| compound | symmetry | theory | field-gradient asymmetry (Vxx − Vyy)/Vzz at the Sc nucleus | absolute value of CQ for ⁴⁵Sc [MHz] |
|---|---|---|---|---|
| CuScS2 | P3m1 | r²SCAN+rVV10 | 0.00 | 2.74 |